{"compound": "Cl on O's site in amorphous InGaZnO4 of low density (5.24 g/cm³)", "method": "HSE06 (relaxed in HSE06)", "remark": "a learned potential made the glass; not checked against measurements", "standard deviation over sites of the Fermi level, counted upwards from the conduction band minimum, at which the ion takes two electrons and parts into a neutral O vacancy and a distant ion (charge +1) [eV]": 0.19}
{"compound": "substitutional chlorine impurity (Cl_O) in an amorphous oxide of Ga and Zn in the atomic ratio 2:1", "method": "r2SCAN", "remark": "a learned potential made the glass; not checked against measurements", "standard deviation over sites of the Fermi level, counted upwards from the conduction band minimum, at which the ion takes two electrons and parts into a neutral O vacancy and a distant ion (charge +1) [eV]": 0.37}